r2SCAN+D4 run on triclinic ordered AgAl0.5Ga0.5S1.5Te0.5 in #1 (remark: doubtful: it includes the strain energy of another functional's geometry) finished: energy relative to the composition-weighted average of Ag2Al2S3Te and Ag2Ga2S3Te in their C2 forms = 0.888 meV per atom